Calculated properties

Formula & Symmetry & Theory & Result \\
\hline
ZrNiAl-type GdPdAl & - & r2SCAN & m(Gd) 7.12 Bohr magnetons \\
HgZnS2 & Pmn2_1 & r2SCAN & non-SOC r2SCAN band gap 0.89 eV \\
Ba5Mg4Au4 & I4/m & r2SCAN & elastic tensor component C11 43.4 GPa; elastic tensor component C12 24.8 GPa; elastic tensor component C13 27.0 GPa; elastic tensor component C33 47.9 GPa; elastic tensor component C44 11.6 GPa; elastic tensor component C66 12.9 GPa \\
Ti2PtGe2 & C2/m & r2SCAN & cell volume per atom 16.2 Å³ per atom \\
EuNbF6 & R-3m & r2SCAN & average partial charge on europium by Bader partitioning 1.88 e; average partial charge on niobium by Bader partitioning 2.66 e; average partial charge on fluorine by Bader partitioning -0.76 e \\
Bi2NiCoO6 & P2_1/c & r2SCAN+U & absolute value of eQV_zz/h at the nickel nucleus 5.36 MHz; highest Ni NQR frequency 2.78 MHz; principal component of the electric field gradient at the cobalt site -1.24 ×10²¹ V/m²; asymmetry parameter η of the Co EFG tensor 0.16; absolute value of eQV_zz/h at the cobalt nucleus 12.6 MHz; highest Co NQR frequency 2.69 MHz \\
Ba2Cu3RhF12 & R-3m & r2SCAN+U & plasma frequency 0.27 eV; rms Fermi velocity ⟨v_F²⟩^(1/2) 0.30 ×10⁵ m/s; ρ_0 × λ 237 ×10⁻¹⁶ Ω m²; lowest plasma frequency ω_p 0.06 eV; ħω_p (max) 0.33 eV; ρ × λ (best axis) 162 ×10⁻¹⁶ Ω m² \\
Y5Bi4As & I4/mmm & r2SCAN+rVV10 & Im ε_inter at ħω = 3 eV 12; Im ε_inter at ħω = 5 eV 9.4 \\